Within r²SCAN+rVV10, the etch step (*N)2SiCl2 + HF(g) → (*N)SiCl2F + *NH (HF breaking the Si-N back bond; once the site has reacted with 1 HCl; the site also has a dative bond to *NH2) on β-Si<sub>3</sub>N<sub>4</sub>(0001) with 6.0 × 10¹⁴ Cl/cm² and 6.0 × 10¹⁴ NH/cm² (cell area 1.50 nm²) (remark: charges from the smooth valence density) is found to have a total Bader charge of the atoms that came from the gas (at the transition state) of -0.17 e.
Within r²SCAN+rVV10, the etch step (*O)3SiF + HF(g) → (*O)2SiF2 + *OH (HF breaking the Si-O back bond; biaxially strained by +2%) on α-cristobalite SiO<sub>2</sub>(101) slab terminated by 4.9 single Si–OH groups per nm² of surface (cell area 1.70 nm²) (remark: charges from the smooth valence density) is found to have a total Bader charge of the atoms that came from the gas (at the transition state) of -0.10 e and a total Bader charge of the atoms that came from the gas (with the products adsorbed) of -0.16 e.
The etch step Br2(g) → 2 Br (each on 1 Ga) (Br2 breaking its Br-Br bond) on pristine GaSb(110) (cell area 1.58 nm²) was studied in r²SCAN+rVV10 (remark: charges from the smooth valence density), where its total Bader charge of the atoms that came from the gas (with the products adsorbed) equals -1.08 e.
The etch step *InF3 + HF(g) → *InF3-F + H (on 1 O) (HF splitting its H-F bond) on bixbyite In<sub>2</sub>O<sub>3</sub>(111) fluorinated to 10.1 F nm⁻² (at a site with one In that starts bonded to O at 2.09, O at 2.17, O at 2.29, F at 2.11, F at 2.16 and F at 2.24 Å, 1.78 nm² cell) was studied in r²SCAN+rVV10 (remark: the surface has many forms, and lower ones may exist; charges from the smooth valence density), where its total Bader charge of the atoms that came from the gas (at the transition state) equals -0.02 e.
Within r²SCAN+rVV10, the reaction H2O(g) → OH* + H* (dissociative adsorption; OH goes to the In atom and H to the P atom) at two bonded surface atoms (bare In and bare P) on clean InP(110) (1.47 nm² cell) (remark: charges from the smooth valence density) is found to have a total Bader charge of the atoms that came from the gas (with the products adsorbed) of -1.09 e.